According to r²SCAN+rVV10, the etch step Cl2(g) → Cl (near the surface, with no covalent bond to it) + Cl (on the site's own Si), with the surface's Si-Cl parted, which frees Cl, where Cl isn't free, but shares its unpaired electron with Cl, 2.6 Å away (the first reaction of Cl2 near the Si-N back bond (to *N) of (*N)2(*NH)SiCl) on Cl/NH-terminated β-Si3N4(0001) (6.0 Cl/nm², 6.0 NH/nm²) (A = 1.50 nm² per surface cell) (remark: its electronic state is in doubt) has a Cl–Cl distance at the saddle point, bond broken by the reaction of 3.56 Å and a lower bound on the barrier's imaginary frequency along the reaction coordinate at the transition state of 78 cm-1.